Calculated properties

[r²SCAN] KTbO2 (R-3m): mean atomic volume = 16.2 Å³/atom
[r²SCAN] La3Al (P6_3/mmc, #194): mean atomic volume = 31.1 Å³/atom
[r²SCAN] ZnP2N4 (I-42d, #122): mean atomic volume = 9.7 Å³/atom
[r2SCAN+U] Pb2MnSiO6 (C2/c): mean atomic volume = 13.4 Å³/atom